Q: What does binary-encounter-Bethe (BEB) theory on G0W0 levels//ωB97X-D3(BJ) give for gaseous BH2(SiMe3) (name: (trimethylsilyl)borane) (remark: not checked against measurements)?
A: The ⟨σ_ion v⟩ for Maxwellian electrons at kT_e = 2 eV is 3.5e-16 m³/s, the ⟨σ_ion v⟩ for Maxwellian electrons at kT_e = 3 eV is 3.2e-15 m³/s, the ⟨σ_ion v⟩ for Maxwellian electrons at kT_e = 5 eV is 2.2e-14 m³/s and the ⟨σ_ion v⟩ for Maxwellian electrons at kT_e = 10 eV is 1.2e-13 m³/s.

Task: estimate the binary-encounter-Bethe (BEB) theory on G0W0 levels//ωB97X-D3(BJ) result for gaseous BFBr (name: bromofluoroboron) (remark: not checked against measurements).
Answer: ⟨σ_ion v⟩ for Maxwellian electrons at kT_e = 2 eV 1.7e-16 m³/s, ⟨σ_ion v⟩ for Maxwellian electrons at kT_e = 3 eV 1.4e-15 m³/s, ⟨σ_ion v⟩ for Maxwellian electrons at kT_e = 5 eV 9.3e-15 m³/s and ⟨σ_ion v⟩ for Maxwellian electrons at kT_e = 10 eV 4.8e-14 m³/s

Q: What does binary-encounter-Bethe (BEB) theory on G0W0 levels//ωB97X-D3(BJ) give for gaseous GeCl4(NHMe2) (name: tetrachloro(dimethylamine)germanium) (remark: not checked against measurements)?
A: The ⟨σ_ion v⟩ for Maxwellian electrons at kT_e = 2 eV is 4.8e-16 m³/s, the ⟨σ_ion v⟩ for Maxwellian electrons at kT_e = 3 eV is 4.6e-15 m³/s, the ⟨σ_ion v⟩ for Maxwellian electrons at kT_e = 5 eV is 3.3e-14 m³/s and the ⟨σ_ion v⟩ for Maxwellian electrons at kT_e = 10 eV is 1.8e-13 m³/s.

Q: What does binary-encounter-Bethe (BEB) theory on G0W0 levels//ωB97X-D3(BJ) give for gaseous SeF5 (name: selenium pentafluoride) (remark: not checked against measurements)?
A: The ⟨σ_ion v⟩ for Maxwellian electrons at kT_e = 2 eV is 2e-17 m³/s, the ⟨σ_ion v⟩ for Maxwellian electrons at kT_e = 3 eV is 3.3e-16 m³/s, the ⟨σ_ion v⟩ for Maxwellian electrons at kT_e = 5 eV is 4.1e-15 m³/s and the ⟨σ_ion v⟩ for Maxwellian electrons at kT_e = 10 eV is 3.4e-14 m³/s.

Task: estimate the binary-encounter-Bethe (BEB) theory on G0W0 levels//ωB97X-D3(BJ) result for gaseous SnHBr (name: bromohydridotin) (remark: not checked against measurements).
Answer: ⟨σ_ion v⟩ for Maxwellian electrons at kT_e = 2 eV 5.6e-16 m³/s, ⟨σ_ion v⟩ for Maxwellian electrons at kT_e = 3 eV 3.9e-15 m³/s, ⟨σ_ion v⟩ for Maxwellian electrons at kT_e = 5 eV 2.1e-14 m³/s and ⟨σ_ion v⟩ for Maxwellian electrons at kT_e = 10 eV 9e-14 m³/s

Q: What does binary-encounter-Bethe (BEB) theory on G0W0 levels//ωB97X-D3(BJ) give for gaseous Zn(NEt2) (name: (diethylamido)zinc) (remark: not checked against measurements)?
A: The ⟨σ_ion v⟩ for Maxwellian electrons at kT_e = 2 eV is 9.2e-16 m³/s, the ⟨σ_ion v⟩ for Maxwellian electrons at kT_e = 3 eV is 5.3e-15 m³/s, the ⟨σ_ion v⟩ for Maxwellian electrons at kT_e = 5 eV is 2.8e-14 m³/s and the ⟨σ_ion v⟩ for Maxwellian electrons at kT_e = 10 eV is 1.3e-13 m³/s.

Q: What does binary-encounter-Bethe (BEB) theory on Hartree-Fock orbitals with an ωB97M-V threshold give for gaseous HfCl(OMe)3 (name: chlorotrimethoxohafnium) (remark: not checked against measurements)?
A: The ⟨σ_ion v⟩ for Maxwellian electrons at kT_e = 2 eV is 2.6e-16 m³/s, the ⟨σ_ion v⟩ for Maxwellian electrons at kT_e = 3 eV is 2.6e-15 m³/s and the ⟨σ_ion v⟩ for Maxwellian electrons at kT_e = 5 eV is 2e-14 m³/s.

Task: estimate the binary-encounter-Bethe (BEB) theory on Hartree-Fock orbitals with an ωB97M-V threshold result for gaseous YO(OH) (name: hydroxooxoyttrium) (remark: not checked against measurements).
Answer: ⟨σ_ion v⟩ for Maxwellian electrons at kT_e = 2 eV 4.2e-16 m³/s, ⟨σ_ion v⟩ for Maxwellian electrons at kT_e = 3 eV 2.8e-15 m³/s and ⟨σ_ion v⟩ for Maxwellian electrons at kT_e = 5 eV 1.5e-14 m³/s

Q: What does binary-encounter-Bethe (BEB) theory on G0W0 levels//ωB97X-D3(BJ) give for gaseous CuCp(N2) (name: (cyclopentadienyl)(dinitrogen)copper) (remark: not checked against measurements)?
A: The ⟨σ_ion v⟩ for Maxwellian electrons at kT_e = 2 eV is 8.6e-16 m³/s, the ⟨σ_ion v⟩ for Maxwellian electrons at kT_e = 3 eV is 5.1e-15 m³/s, the ⟨σ_ion v⟩ for Maxwellian electrons at kT_e = 5 eV is 2.7e-14 m³/s and the ⟨σ_ion v⟩ for Maxwellian electrons at kT_e = 10 eV is 1.3e-13 m³/s.

Q: What does binary-encounter-Bethe (BEB) theory on G0W0 levels//ωB97X-D3(BJ) give for gaseous PH2Me (name: methylphosphine) (remark: not checked against measurements)?
A: The ⟨σ_ion v⟩ for Maxwellian electrons at kT_e = 2 eV is 2.4e-16 m³/s, the ⟨σ_ion v⟩ for Maxwellian electrons at kT_e = 3 eV is 1.9e-15 m³/s, the ⟨σ_ion v⟩ for Maxwellian electrons at kT_e = 5 eV is 1.2e-14 m³/s and the ⟨σ_ion v⟩ for Maxwellian electrons at kT_e = 10 eV is 6e-14 m³/s.

Q: What does binary-encounter-Bethe (BEB) theory on G0W0 levels//ωB97X-D3(BJ) give for gaseous Si(SiH3)Cl3 (name: trichloro(silyl)silane) (remark: not checked against measurements)?
A: The ⟨σ_ion v⟩ for Maxwellian electrons at kT_e = 2 eV is 2.9e-16 m³/s, the ⟨σ_ion v⟩ for Maxwellian electrons at kT_e = 3 eV is 3e-15 m³/s, the ⟨σ_ion v⟩ for Maxwellian electrons at kT_e = 5 eV is 2.2e-14 m³/s and the ⟨σ_ion v⟩ for Maxwellian electrons at kT_e = 10 eV is 1.2e-13 m³/s.

Q: What does binary-encounter-Bethe (BEB) theory on G0W0 levels//ωB97X-D3(BJ) give for gaseous TeOF (name: fluorooxotellurium) (remark: not checked against measurements)?
A: The ⟨σ_ion v⟩ for Maxwellian electrons at kT_e = 2 eV is 1.5e-16 m³/s, the ⟨σ_ion v⟩ for Maxwellian electrons at kT_e = 3 eV is 1.3e-15 m³/s, the ⟨σ_ion v⟩ for Maxwellian electrons at kT_e = 5 eV is 8.5e-15 m³/s and the ⟨σ_ion v⟩ for Maxwellian electrons at kT_e = 10 eV is 4.6e-14 m³/s.

Q: What does binary-encounter-Bethe (BEB) theory on G0W0 levels//ωB97X-D3(BJ) give for gaseous BHMeCl (name: chloro(methyl)borane) (remark: not checked against measurements)?
A: The ⟨σ_ion v⟩ for Maxwellian electrons at kT_e = 2 eV is 1.2e-16 m³/s, the ⟨σ_ion v⟩ for Maxwellian electrons at kT_e = 3 eV is 1.3e-15 m³/s, the ⟨σ_ion v⟩ for Maxwellian electrons at kT_e = 5 eV is 1e-14 m³/s and the ⟨σ_ion v⟩ for Maxwellian electrons at kT_e = 10 eV is 5.9e-14 m³/s.

Task: estimate the binary-encounter-Bethe (BEB) theory on G0W0 levels//ωB97X-D3(BJ) result for gaseous Rh(MeCp)2 (name: bis(methylcyclopentadienyl)rhodium) (remark: not checked against measurements).
Answer: ⟨σ_ion v⟩ for Maxwellian electrons at kT_e = 2 eV 3.4e-15 m³/s, ⟨σ_ion v⟩ for Maxwellian electrons at kT_e = 3 eV 1.6e-14 m³/s, ⟨σ_ion v⟩ for Maxwellian electrons at kT_e = 5 eV 7.4e-14 m³/s and ⟨σ_ion v⟩ for Maxwellian electrons at kT_e = 10 eV 3.1e-13 m³/s

Q: What does binary-encounter-Bethe (BEB) theory on G0W0 levels//ωB97X-D3(BJ) give for gaseous SiMe2(nPr) (name: dimethyl(propyl)silicon) (remark: not checked against measurements)?
A: The ⟨σ_ion v⟩ for Maxwellian electrons at kT_e = 2 eV is 7.5e-16 m³/s, the ⟨σ_ion v⟩ for Maxwellian electrons at kT_e = 3 eV is 4.9e-15 m³/s, the ⟨σ_ion v⟩ for Maxwellian electrons at kT_e = 5 eV is 2.9e-14 m³/s and the ⟨σ_ion v⟩ for Maxwellian electrons at kT_e = 10 eV is 1.4e-13 m³/s.

Task: estimate the binary-encounter-Bethe (BEB) theory on G0W0 levels//ωB97X-D3(BJ) result for gaseous Mg(NHMe)(NEtMe) (name: (ethylmethylamido)(methylamido)magnesium) (remark: not checked against measurements).
Answer: ⟨σ_ion v⟩ for Maxwellian electrons at kT_e = 2 eV 1.1e-15 m³/s, ⟨σ_ion v⟩ for Maxwellian electrons at kT_e = 3 eV 6.5e-15 m³/s, ⟨σ_ion v⟩ for Maxwellian electrons at kT_e = 5 eV 3.4e-14 m³/s and ⟨σ_ion v⟩ for Maxwellian electrons at kT_e = 10 eV 1.6e-13 m³/s

Task: estimate the binary-encounter-Bethe (BEB) theory on Hartree-Fock orbitals with an ωB97M-V threshold result for gaseous Hf(NH2) (name: amidohafnium) (remark: not checked against measurements; its ionization threshold is unsure).
Answer: ⟨σ_ion v⟩ for Maxwellian electrons at kT_e = 2 eV 2.8e-15 m³/s, ⟨σ_ion v⟩ for Maxwellian electrons at kT_e = 3 eV 1.1e-14 m³/s and ⟨σ_ion v⟩ for Maxwellian electrons at kT_e = 5 eV 3.8e-14 m³/s

Task: estimate the binary-encounter-Bethe (BEB) theory on G0W0 levels//ωB97X-D3(BJ) result for gaseous GaBr3(CO) (name: tribromo(carbonyl)gallium) (remark: not checked against measurements).
Answer: ⟨σ_ion v⟩ for Maxwellian electrons at kT_e = 2 eV 5.1e-16 m³/s, ⟨σ_ion v⟩ for Maxwellian electrons at kT_e = 3 eV 4.3e-15 m³/s, ⟨σ_ion v⟩ for Maxwellian electrons at kT_e = 5 eV 2.8e-14 m³/s and ⟨σ_ion v⟩ for Maxwellian electrons at kT_e = 10 eV 1.4e-13 m³/s

Task: estimate the binary-encounter-Bethe (BEB) theory on G0W0 levels//ωB97X-D3(BJ) result for gaseous FeCl2 (name: iron dichloride) (remark: not checked against measurements).
Answer: ⟨σ_ion v⟩ for Maxwellian electrons at kT_e = 2 eV 1.8e-16 m³/s, ⟨σ_ion v⟩ for Maxwellian electrons at kT_e = 3 eV 1.8e-15 m³/s, ⟨σ_ion v⟩ for Maxwellian electrons at kT_e = 5 eV 1.3e-14 m³/s and ⟨σ_ion v⟩ for Maxwellian electrons at kT_e = 10 eV 7.1e-14 m³/s

Q: What does binary-encounter-Bethe (BEB) theory on G0W0 levels//ωB97X-D3(BJ) give for gaseous Pt(OH) (name: hydroxoplatinum) (remark: not checked against measurements)?
A: The ⟨σ_ion v⟩ for Maxwellian electrons at kT_e = 2 eV is 5e-16 m³/s, the ⟨σ_ion v⟩ for Maxwellian electrons at kT_e = 3 eV is 3.4e-15 m³/s, the ⟨σ_ion v⟩ for Maxwellian electrons at kT_e = 5 eV is 1.8e-14 m³/s and the ⟨σ_ion v⟩ for Maxwellian electrons at kT_e = 10 eV is 7.9e-14 m³/s.

Q: What does binary-encounter-Bethe (BEB) theory on Hartree-Fock orbitals with an ωB97M-V threshold give for gaseous SbCl3(py) (name: trichloro(pyridine)antimony) (remark: not checked against measurements)?
A: The ⟨σ_ion v⟩ for Maxwellian electrons at kT_e = 2 eV is 6e-16 m³/s, the ⟨σ_ion v⟩ for Maxwellian electrons at kT_e = 3 eV is 5e-15 m³/s, the ⟨σ_ion v⟩ for Maxwellian electrons at kT_e = 5 eV is 3.3e-14 m³/s and the ⟨σ_ion v⟩ for Maxwellian electrons at kT_e = 10 eV is 1.7e-13 m³/s.

Task: estimate the binary-encounter-Bethe (BEB) theory on G0W0 levels//ωB97X-D3(BJ) result for gaseous AuMe(CNMe) (name: methyl(methyl isocyanide)gold) (remark: not checked against measurements).
Answer: ⟨σ_ion v⟩ for Maxwellian electrons at kT_e = 2 eV 7.3e-16 m³/s, ⟨σ_ion v⟩ for Maxwellian electrons at kT_e = 3 eV 5e-15 m³/s, ⟨σ_ion v⟩ for Maxwellian electrons at kT_e = 5 eV 2.9e-14 m³/s and ⟨σ_ion v⟩ for Maxwellian electrons at kT_e = 10 eV 1.3e-13 m³/s

Q: What does binary-encounter-Bethe (BEB) theory on G0W0 levels//ωB97X-D3(BJ) give for gaseous IrOCl (name: chlorooxoiridium) (remark: not checked against measurements)?
A: The ⟨σ_ion v⟩ for Maxwellian electrons at kT_e = 2 eV is 2.6e-16 m³/s, the ⟨σ_ion v⟩ for Maxwellian electrons at kT_e = 3 eV is 2.1e-15 m³/s, the ⟨σ_ion v⟩ for Maxwellian electrons at kT_e = 5 eV is 1.4e-14 m³/s and the ⟨σ_ion v⟩ for Maxwellian electrons at kT_e = 10 eV is 7.3e-14 m³/s.

Task: estimate the binary-encounter-Bethe (BEB) theory on Hartree-Fock orbitals with an ωB97M-V threshold result for gaseous W(vtms)(CO)4 (name: tetracarbonyl(vinyltrimethylsilane)tungsten) (remark: not checked against measurements).
Answer: ⟨σ_ion v⟩ for Maxwellian electrons at kT_e = 2 eV 1.4e-15 m³/s, ⟨σ_ion v⟩ for Maxwellian electrons at kT_e = 3 eV 8.1e-15 m³/s, ⟨σ_ion v⟩ for Maxwellian electrons at kT_e = 5 eV 4.3e-14 m³/s and ⟨σ_ion v⟩ for Maxwellian electrons at kT_e = 10 eV 2.1e-13 m³/s